Ni6SnGeSe8 (Imm2) / DFT-r2SCAN / average bond length from Sn to its 4 closest atoms: 2.596 Å
tetragonal Sb1 Te1 Y2 (P4/mmm), (110) facet, d_slab = 18.3 Å / HISS+SOC (remark: doubtful: it includes the strain energy of another functional's geometry) / surface formation energy: 0.5 J/m²
hexagonal N2 O1 Sn1 Ti4 (P6̄m2), (112̄0) facet, d_slab = 7.6 Å / DFT-HSE06 / electronic density of states near the Fermi level (within about 0.2 eV): 0.379 states/eV per atom
tetragonal B2 Ga1 Mg2 Rh5 (P4/mbm), Zn_Ga defect, substitution level 1/4 / DFT-r2SCAN / electronic density of states near the Fermi level (within about 0.4 eV): 0.282 states/eV per atom
trigonal Ag1 Cu2 Sb2 Sr1 (P3̄m1), (101̄0) facet, d_slab = 7.6 Å / DFT-HSE06 / theoretical VBM–CBM gap: 0.0 eV
cubic Fe1 Ir12 Mn3 (Im3̄m) / SOGGA / electronic density of states near the Fermi level (within about 0.4 eV): 1.070 states/eV per atom / spin polarisation of the electronic states near the Fermi level: 25.08 % / largest atomic spin magnetic moment: 2.508 μ_B
kesterite-type Ag₂ZnGeSe₄ / r2SCANh / theoretical widest band gap in the vicinity of the Fermi level: 1.276 eV / theoretical energy gap between occupied and unoccupied states: 1.276 eV
monoclinic Lu2 Po6 Rb3 Sc1 (C2/m) / LC-ωPBE / transverse acoustic velocity vT in polycrystalline form: 1.614 km s⁻¹ / Debye temperature ΘD from the average sound velocity: 159.5 K
hexagonal S4 Ta3 (P6₃/m) / DFT-r2SCAN / E_form: -1.1 eV atom⁻¹
trigonal ordered HfS₀.₂₅Se₁.₇₅ (P3m1), neutral V_Se defect (site 4 of 7), 36-site supercell, all Δμ = 0 relative to the elemental phases / r2SCAN+D3(BJ) / formation enthalpy: 4.2 eV
InGa6As7 (R3), Bi substituting for As (site 2 of 3), 1 in 14 / OFR2 (remark: doubtful: it includes the strain energy of another functional's geometry) / substitution energy E_sub: 1.2 eV
ZnAl2O4 spinel (Fd-3m), Ru substituting for Zn, 1 in 4 / DFT-PBEsol / substitution energy E_sub: 5.8 eV
orthorhombic Au3 In1 Sn1 (Pmmn), (100) facet, d_slab = 11.1 Å / DFT-r2SCAN / mean nearest-neighbor separation: 2.781 Å / film thickness (nucleus to nucleus): 10.19 Å / shortest interatomic contact: 2.744 Å
CsKNa2Te2 (P4mm), neutral K interstitial, 24-atom cell, from the pure elements / DFT-HSE06 (remark: doubtful: it includes the strain energy of another functional's geometry) / formation enthalpy: 1.8 eV
rhombohedral ordered ZnSe₀.₆Te₀.₄ (R3m), (112̄0) facet, d_slab = 8.2 Å / vdW-DF / ionisation energy: 5.5 eV
tetragonal As3 Ga2 In1 (P4̄m2), neutral Gaᵢ defect, 24-site supercell / DFT-r2SCAN (remark: doubtful: the result may have an error that comes from the set-up or the analysis) / maximum host-atom displacement: 2.356 Å